| Crystal | Space group | Case | Method | Remark | Result |
|---|---|---|---|---|---|
| SnSi5C6 | Pm | - | GGA-PBEsol | - | hole effective mass (harmonic mean over directions) 0.553 m_e; shear modulus (VRH average) 158.6 GPa; E_Hill 377.3 GPa |
| ordered Ba₀.₅Sr₀.₅Hf₀.₅Zr₀.₅O₃ | Pmmm | [001], [010] shear strain component = +0.75% | GGA-PBE | doubtful: the cells may differ in a second way, such as a distortion that only some of them made, so their differences needn't come from the stated change | hole effective mass (harmonic mean over directions) 1.189 m_e |
| lithium aluminum nitride (Li₃AlN₂) | I4₁/amd | - | GGA-PBEsol | - | hole effective mass (harmonic mean over directions) 0.232 m_e |
| In₆P₅As | C222 | (001) plane strained biaxially by +2.4% | r2SCAN+D3(BJ) | - | hole effective mass (harmonic mean over directions) 0.115 m_e |
| BaPbZr₂O₆ | Pmm2 | - | GGA-PBE | doubtful | hole effective mass (harmonic mean over directions) 1.721 m_e |
| OsSb2 | Pnnm | - | optB88-vdW | - | hole effective mass (harmonic mean over directions) 0.501 m_e |
| α-sodium disulfide | - | uniaxial strain ε = +1% along [11-20] | GGA-PBE | - | hole effective mass (harmonic mean over directions) 1.013 m_e |
| ordered Cd₀.₅Mg₀.₅S₀.₅Se₀.₅ | Pmm2 | - | GGA-PBEsol | - | hole effective mass (harmonic mean over directions) 0.384 m_e |